| Formula | Space group | Case | Functional | Remark | Result |
|---|---|---|---|---|---|
| bare CoSi2(111), ending in a Si-Co-Si trilayer | - | N atom (in C3H10AlN; bonded to 3 C and Al) of reacted AlH3(NMe3) (split into C3H11AlN (on Co and Si) and H (on Co)), coverage 0.91 per nm² | r2SCAN ΔSCF on r2SCAN+rVV10 geometries | not checked against measurements; other products may be lower; the hole is probably overscreened in this small cell | core-level N 1s binding-energy shift (relative to N bonded to 3 C and Al in gaseous AlH3(NMe3), after adding the adsorbate-free surface's work function) 0.06 eV; final-state (screening) part of the N 1s shift (relative to N bonded to 3 C and Al in gaseous AlH3(NMe3), after adding the adsorbate-free surface's work function) -1.77 eV |
| amorphous oxide of In and Zn in the atomic ratio 1:5 | - | Zn atom (bonded to 4 O; 3.73 Å from the defect) at an O vacancy holding one H (charge -1; as H on metal; the missing O was bonded to 4 Zn; nearest metals Zn at 1.8 Å, Zn at 1.9 Å, Zn at 2.1 Å, Zn at 2.7 Å and Zn at 3.1 Å) | HSE06 on r2SCAN geometries | such values missed their lab check; a learned potential made the glass; it may ionize in a larger cell; metals trap two of the electrons, and in HSE06 such forms are almost never as stable as charge +1 | nuclear quadrupole coupling constant C_Q of ⁶⁷Zn 12.5 MHz |
| wurtzite ZnO doped with Ti (2.08% of cation sites), charge-compensated by cation vacancies (2.08% of cation sites) | - | unstressed, one Zn46TiO48 SQS, uniform polarity inversion across the flat-layer hexagonal state | r²SCAN | not checked against measurements | barrier height for polarization switching 99.4 meV per formula unit; ΔE between final and initial polarization states, E_final − E_initial, with dopants kept on their original sites 0.0 meV per formula unit; spontaneous polarization P_s (half the switched charge along c) 84.3 μC/cm2 |
| Mo3Ir | Pm-3n | - | RPBE | not checked against measurements; the lattice has imaginary phonons at 295 K in one or more functionals | total Fermi surface area, summed over both spins 35.4 Å⁻²; average carrier speed at the Fermi level 3.44 ×10⁵ m/s; electronic density of states at the Fermi energy, N(E_F) 1.27 states/(eV atom) |
| pristine Ru(0001) | - | HfCl4 adsorbed on a full inhibitor layer of (dimethylamino)trimethylsilane (bound by SiMe3(NMe2) → SiC5H14N* + ½ H2; 1.9 per nm²), less one molecule per cell,, 1.57 nm² supercell, gas pressure 10 Pa | transition-state theory on r2SCAN+rVV10 | not checked against measurements; with estimated vibrations | log10(equilibrium coverage) of the molecularly adsorbed species at 250 °C, as a fraction of sites and with reactions neglected 0.0 |
| interfacial C in the Mo(110)/Si3N4(0001) coincidence interface (beta polymorph of Si3N4) | - | most stable interstitial site, one solute atom per 1.05 nm², matched at 15:2 surface cells, rotated by 19.5°, Si3N4 strained by 3.6% and 1.5% | r²SCAN | not checked against measurements; an idealized interface, with no sites tried inside the Si3N4 | segregation energy from interstitial solution in bulk molybdenum (negative when the solute is bound) -1.68 eV |
| hexagonal lanthana | P-3m1 | Mo substituting for La | r2SCAN with HSE06 band edges | - | zero-phonon transition energy for electron capture by the q = +3 defect 2.73 eV; lattice reorganization energy λ (e⁻ capture, initial q = +3) 1.08 eV; ⟨ħω⟩ (e⁻ capture, initial q = +3) 75 meV; lower bound on the Huang–Rhys factor S for electron capture in charge state +3 14.4; classical NMP barrier (e⁻ capture, initial charge state +3) 0.64 eV; emission FWHM at 300 K for electron capture in charge state +3 0.71 eV |
| gaseous ZrCpMe2 | - | name: (cyclopentadienyl)dimethylzirconium | ωB97X-D3(BJ) | - | stockholder (Hirshfeld) charge on Zr 0.53 e; Hirshfeld (stockholder) charge of coordinated cyclopentadienyl -0.04 e; Hirshfeld charge per methyl ligand -0.24 e; integrated spin density on the Zr atom (Hirshfeld partitioning) 0.86; Cp spin population (Hirshfeld) 0.11; unpaired spin population on each methyl ligand from Hirshfeld analysis 0.02 |
| ferroelectric Pca2_1 Hf0.5Zr0.5O2(001) film sandwiched between Ta-terminated TaN(111) electrodes under short-circuit conditions | - | 8 cation planes thick, ordered alloy, rock-salt TaN strained to fit the film, abrupt single-domain model, polarization counted from cubic fluorite, polarized from bottom to top, with one O moved from the film's outermost layer into the electrode at the bottom interface, one per 79 Å², neutral cell | r2SCAN+rVV10 | not checked against measurements; an electrode reconstructed; the defect is spread over several sites | distance from the moved O to the nearest N (after relaxation) 2.76 Å |
| silicon dioxide | P3121 | α-quartz structure, (0001)[-12-10] shear, all other stress components relaxed | r²SCAN | not checked against measurements; the functionals may not fail in the same way; the indices depend on the axes' setting, which may be turned 180° about c from the usual one; in r2SCAN an instability sets in before the peak; the crystal gives way abruptly | engineering shear strain at peak shear stress 14.4 % |
| c-boron nitride | - | B interstitial, charge 0, spin 1/2, about C2v symmetry, nucleus: B with 4 N at 1.52 to 1.57 Å, 3.55 Å from the atom with the most spin, mean of 4 alike | HSE | - | e²qQ/h for ¹¹B 0.26 MHz; EFG asymmetry (V_xx − V_yy)/V_zz 0.58; net spin within the atom's Voronoi cell 0.005 electrons; integrated s spin density inside the atomic PAW sphere 0.001 electrons; p-projected spin magnetization within the atom's PAW sphere 0.003 electrons |
| dissociation of rearranged NiOBr⁺ into NiO and Br⁺ in the gas phase | - | - | ωB97M-V//ωB97X-D3(BJ) | not checked against measurements | ΔE_diss(0 K) 4.84 eV |